compound  symmetry  case  theory  remark  result
non-crystalline In–Ga–Zn oxide with [In]:[Ga]:[Zn] = 1:3:2  -  In atom (bonded to 5 O at 2.08 to 2.16 Å), quenched, defect-free, sample ID 4  HSE06 on r2SCAN geometries  such values missed their lab check, which had only other elements; a learned potential made the glass  ¹¹⁵In NQCC (C_Q) 162 MHz
monoclinic HfO₂  P2₁/c, monoclinic  Ni substitutional on Hf, N↑ − N↓ equivalent to 2 μB at q = -2 and 1 μB at q = -3  r²SCAN  the carrier changes its orbital on the way; one vibration describes it poorly; the host also self-traps holes; from an extrapolated curve; such barriers missed their lab check, and real ones can be far lower  Marcus barrier for hole capture in charge state -3 1.37 eV
wurtzite AlN with Zn on 8.33% of the cation sites and Hf on 8.33% of the cation sites  -  (0001) film at 0% biaxial strain, one quasi-random Al40Zn4Hf4N48 cell, single domain  GGA-PBEsol  not checked against measurements  second-order elastic constant C11 338 GPa; second-order elastic constant C12 140 GPa; second-order elastic constant C13 115 GPa; second-order elastic constant C33 297 GPa; second-order elastic constant C44 98 GPa
RhH(CO) adsorbed on the Rh (111) facet  -  -  RPBE//rev-vdW-DF2  the same calculation in rev-vdW-DF2 missed its lab check  formation energy taking Rh(s), CH₄(g), H₂O(g) and H₂(g) as the reference states 2.05 eV
SiO₂  P3₁21, trigonal  trigonal α-quartz lattice, stretched along [101̄0], other strains unconstrained  r²SCAN  -  true stress at 1% elongation 0.79 GPa; true stress at 2.5% elongation 1.90 GPa; true stress at 5% elongation 3.76 GPa; true stress at 7.5% elongation 6.21 GPa; true stress at 8.8% elongation 7.98 GPa; true stress at 10% elongation 9.90 GPa
hydroxylated m-ZrO₂(1̄11) with 4.5 bridging OH/nm²  -  reaction C4H12NOSi* + H2 → C4H13NOSi + H* at a full inhibitor layer of bis(dimethylamino)dimethylsilane (bound by SiMe2(NMe2)2 + H* → SiC4H12N* + C2H7N; 2.3 per nm²), surface cell area 1.33 nm²  rev-vdW-DF2//r2SCAN+rVV10  r2SCAN+rVV10 missed its lab check on layers' densities and losses  energy of the adsorbed products relative to the separated reactants 1.46 eV
H₂S on clean β-Si₃N₄(101̄0)  -  intact molecule, surface coverage 0.76 nm^-2  ωB97M-V//r2SCAN+rVV10  not checked against measurements  adsorption energy E_ads (negative = exothermic) -1.11 eV
bare W(100)  -  one impact of a neutral 25 eV He atom, incident along the normal, on a line that passes 0.81 Å from W at the top and 1.67 Å from W 1.5 Å below the top, slab at 0 K, depths below the host's highest atom, negative above it  r2SCAN molecular dynamics  one trajectory, not a mean  kinetic energy of the target slab 0.4 fs into the simulation 0.00 eV; kinetic energy of the target slab 2.2 fs into the simulation 0.00 eV; kinetic energy of the target slab 4.1 fs into the simulation 0.00 eV; kinetic energy of the target slab 6 fs into the simulation 0.00 eV; kinetic energy of the target slab 8 fs into the simulation 0.04 eV; kinetic energy of the target slab 10.5 fs into the simulation 0.51 eV
WO₂Cl₂ + Zn(C₂H₅)₂ → WO₂(C₂H₅)Cl + Zn(C₂H₅)Cl (gas-phase ligand exchange)  -  -  ωB97X-D3(BJ)  -  r(W–C) for the bond formed in the first product 2.10 angstrom; Mayer bond order of the new W-C bond in the first product 1.02; Hirshfeld charge q(W) in the first product 0.78 e; newly formed Zn–Cl bond distance in product 2 2.11 angstrom; Mayer bond order (MBO) of the newly formed Zn–Cl bond in the second product 1.02; net charge on Zn in the second product from Hirshfeld population analysis 0.50 e
the gas-phase dissociative ionization e⁻ + YEtCl2 → YEtCl⁺ (rearranged) + Cl + 2 e⁻  -  -  CCSD(T)//ωB97X-D3(BJ)  not checked against measurements  thermochemical threshold at 0 K 11.30 eV
the (11-25) twin boundary in WC-type MoP  -  -  RPBE  not checked against measurements; may not be converged  work of separation, W_sep 2.22 J/m2
InGaZnO4  P2/m  Ga on Zn's site next to Li on Zn's site, Ga and Zn ordered in rows, charge 0  r²SCAN  such values missed their lab check, which had only other elements  initial-state Ga 2p core-level binding energy shift relative to the pristine crystal for an atom 1.6 Å from the defect center 0.18 eV; Ga 2p BE(defective) − BE(pristine), initial state only, 2-atom mean for the lower-valued of 2 kinds of site at 2.8 Å from the defect centre -0.04 eV; mean Ga 2p BE shift vs. defect-free bulk in the initial-state approximation (2 atoms 2.8 Å from the defect centre, higher-valued of 2 groups at this distance) 0.15 eV; average change in zinc 2p binding energy from its perfect-crystal value for 2 atoms 3.6 Å from the defect center (initial-state approximation) -0.05 eV
AlN(101̄0) (clean surface)  -  C atom (bonded to 3 H and Ga; one of 2 alike) of intact adsorbed GaMe3, surface coverage 1.08 nm⁻²  r2SCAN ΔSCF on r2SCAN+rVV10 geometries  not checked against measurements; partly dissociated, with a bond stretched by over 18%; at best metastable, as a reacted form is lower  EB(C 1s) − EB(C 1s, C bonded to 3 H and Ga in gas-phase GaMe3) -1.15 eV; initial-state part of the C 1s shift (relative to C bonded to 3 H and Ga in gaseous GaMe3) 0.12 eV; final-state (screening) part of the C 1s shift (relative to C bonded to 3 H and Ga in gaseous GaMe3) -1.27 eV
aqueous cleavage of the Si-O bond of Si(CH=CH2)(OH)2-OSiH3 (a cluster model of a low-k film or a silane's monolayer) by H3PO4  -  plus 3 explicit H2O, etchant conc. 1 M, proceeding associatively  r2SCAN-D4/SMD//B3LYP-D4  this method missed its lab check; the change with temperature is unreliable  log10 of the pseudo-first-order Eyring rate constant per bond in s⁻¹ at 80 °C and 1 mol/L etchant 0.3; log10 of the pseudo-first-order Eyring rate constant per bond in s⁻¹ at 160 °C and 1 mol/L etchant 0.4
removal of one fluorine atom from an isolated SbF₂Cl molecule to leave SbFCl  -  -  PBE0-D3(BJ)//ωB97X-D3(BJ)  not checked against measurements  bond dissociation energy D_0 4.65 eV
N impurity at the hcp Ru (112̄1)[11̄00] symmetric tilt GB  -  interstitial impurity, 2.39 impurity atoms per nm²  LAK + Landauer transport  the same calculation in r2SCAN missed its lab check on pure metals' clean boundaries; may not be converged  additional specific resistance due to the solute 0.112 fΩ m²; specific resistance 0.510 fΩ m²; average electron reflection coefficient 44.5 %; Landauer conductance divided by cross-sectional area 0.8722 ×10¹⁵ S/m²